We ran RPBE ΔSCF on r²SCAN+rVV10 geometries on a Cl atom (bonded to Mo, and to Ru of the surface) of intact adsorbed MoOCl4 on Ru(0001) surface with a 1/4 ML p(2×2) oxygen adlayer in hcp hollow sites (coverage 0.99 per nm²) (remark: not checked against measurements; at best metastable, as a reacted form is lower) and found that its core-level Cl 2p3/2 binding-energy shift (relative to Cl bonded to Mo in gaseous MoOCl4, after adding the adsorbate-free surface's work function) is -2.69 eV.